Calculated properties

Q: What does r²SCAN give for V2IrB2 (Pnnm) (remark: metallic, and in good metals electrons carry most of the heat)?
A: The bulk over shear modulus is 1.94, the longitudinal sound speed is 6.96 km/s, the transverse sound speed is 3.85 km/s, the mean sound speed is 4.29 km/s, the Debye temperature is 590 K and the minimum lattice thermal conductivity is 1.7 W/(m K).

Task: estimate the r2SCAN+rVV10 result for InScMgTe3 (No. 63).
Answer: energy above hull 79 meV/atom, cohesive energy 3.64 eV/atom, density 5.22 g/cm³ and formation energy with spin-orbit coupling -0.928 eV/atom

Q: What does r²SCAN give for AuV2S4 (Imm2)?
A: The electron mass (along c) is 3.2 m_e and the electron mass (along a) is 3.7 m_e.

Task: estimate the r²SCAN result for Ir4TiLa2Si3 (No. 115).
Answer: mean interband ε2 from 800 to 2500 nm 27

Q: What does r2SCAN shifted to the HSE06 gap give for Sn2Ru3Ta2 (No. 160)?
A: The refractive index at 589 nm (across c) is 6.19 and the refractive index at 589 nm (along c) is 6.71.

Q: What does r²SCAN give for V4Ta2Ge3N3 (No. 15)?
A: The states at the Fermi level is 0.51 per eV per atom.

Task: estimate the r2SCAN+rVV10 result for RuHg2RbBr8 (No. 2).
Answer: electron density of states mass 3.8 m_e, effective density of conduction states at 300 K 1.9e+20 per cm³, distance to the next conduction band of its spin 0.89 eV, distance to the conduction bottom of the other spin 0.91 eV, hole mass 3.3 m_e and hole density of states mass 4.5 m_e

Q: What does r²SCAN give for Zn3(PO4)2·H2O (No. 14)?
A: The volume is 11 Å³/atom.

Task: estimate the r²SCAN result for PtCdNa2O4 (No. 10).
Answer: energy above hull 43 meV/atom, cohesive energy 3.81 eV/atom, density 7.21 g/cm³ and formation energy with spin-orbit coupling -1.284 eV/atom

Q: What does r2SCAN + spin-orbit coupling give for BaPdP2O8 (No. 12)?
A: The valence spin splitting is 0.00 meV, the valence spin splitting coefficient α is 0.00 eV Å, the conduction spin splitting is 0.00 meV and the conduction spin splitting coefficient α is 0.00 eV Å.

Q: What does r²SCAN give for Pd4LaCa (No. 216)?
A: The mean Bader basin volume (Ca) is 13.4 Å³, the mean Bader basin volume (La) is 21.5 Å³ and the mean Bader basin volume (Pd) is 20.4 Å³.

Q: What does r²SCAN give for Rb2ClF6 (No. 139)?
A: The net magnetic moment is 0.0 μB/atom.